First-principles data

r²SCAN run on Pd20Hg3P6 in Fm-3m finished: ρ = 10.94 g/cm³, decomposition energy (negative if stable) = 3 meV per atom, energy of cohesion = 4.03 eV/atom, D(EF) = 0.30 per eV per atom
r²SCAN run on ZrVSi in I4/mmm finished: E_form = -0.80 eV/atom
r²SCAN run on MgSnF₆ in Fm3̄m finished: ρ = 3.49 g/cm³, energy of cohesion = 4.44 eV/atom
HSE06+D3 run on chalcopyrite AgInS₂ finished: theoretical direct gap Eg^dir = 1.56 eV, theoretical SOC-corrected band gap = 1.55 eV, ρ = 5.02 g/cm³, decomposition energy (negative if stable) = -17 meV per atom [measured: band gap = 1.9 eV (chalcopyrite), band gap = 1.9 eV (chalcopyrite, direct, at unspecified low temperature, electroreflectance), density = 5 g/cm³ (chalcopyrite, X-ray)]
r²SCAN run on ZnAl in R3̄m, (101̄4) face finished: surface energy γ = 0.72 J m⁻²
r²SCAN run on PbNi₂InO₆ in R3 finished: E_form = -1.23 eV/atom
r²SCAN run on BiRhSe in P213, (210) surface finished: surface energy γ = 0.88 J m⁻²
r²SCAN run on YScO₂(O₂) in Cm, (111̄) face finished: surface energy γ = 0.91 J m⁻²